Computed values

Crystal	Case	Theory	Remark	Free energy of intermediate 2, with the bond cleaved and a new group on the centre, relative to the isolated reactants at 25 °C [kJ mol⁻¹]
reaction of the HF2⁻ anion with Si(GeH3)2(OH)–GeH3 (model compound for SiGe) that cleaves the Si–Ge linkage in water	associative attack at 1 molar etchant, with 3 more water molecules included explicitly	ωB97M-V/C-PCM//B3LYP-D4	this method missed its lab check; a structure keeps a stray imaginary mode	40.4